Relaxed structures from a DFT study of the gas-phase protolysis SiF(CH3)2(N(CH3)2) + HF → SiF2(CH3)(N(CH3)2) + CH4

They can include metastable forms and fragments. Learned potentials proposed many of the starting structures.

The reactants' complex (4 C, 2 F, 13 H, 1 N and 1 Si atoms, singlet), relaxed in ωB97X-D3(BJ):
21
pbc="F F F"
C -1.8 -0.262 0.929
H -2.627 -0.886 0.555
H -2.074 0.789 0.767
H -1.696 -0.436 2.015
N -0.567 -0.584 0.202
C -0.218 -2.002 0.34
H 0.675 -2.234 -0.256
H -1.044 -2.627 -0.036
H -0.022 -2.279 1.391
Si 0.743 0.57 0.316
C 0.103 2.267 -0.051
H -0.432 2.271 -1.014
H -0.575 2.637 0.732
H 0.946 2.973 -0.123
C 2.123 0.045 -0.8
H 2.618 -0.874 -0.45
H 1.743 -0.124 -1.82
H 2.886 0.838 -0.844
F 1.299 0.563 1.834
F -1.137 -0.251 -2.315
H -0.943 -0.394 -1.368
